Calculated properties

Crystal; Space group; Method; Formation energy from the elements [eV per atom]
Ta2Ni21B6; Fm-3m; r2SCAN meta-GGA; -0.32
HfNb2P; Cmcm; r2SCAN meta-GGA; -0.85